First-principles data

Crystal & Space group & Case & Functional & Remark & Electron affinity [eV] \\
\hline
PdNiTe & Pnma & (010) surface, 3.7 Å film & HSE06 hybrid DFT & - & 4.45 \\
Ca3InN3 & P63/m & (0001) surface, 7.5 Å film & rMS-RPBEl & - & 2.67 \\
InSbSTe2 & Pm & sheet, 2 layers & vdW-DF & doubtful & 5.19 \\
RbAuSeS2 (0 1 0) surface & C2/c & slab thickness = 12.4 Å & r2SCAN+D4 & - & 2.58 \\
Al2CO (1 1 0) surface & I-42d & slab thickness = 7.8 Å & DFT-LDA & - & 4.07 \\
tetragonal AgTaO3 (1 0 0) surface & - & slab thickness = 8.3 Å & r2SCAN meta-GGA & - & 3.97 \\
Hf2PtSe3Te3 & Cm & 2D form, 2 layers thick & rVV10 & - & 4.66 \\
MgCd4S2Te3 & R3m & (11-20) surface, 8.8 Å film & HSE06 hybrid DFT & - & 3.73 \\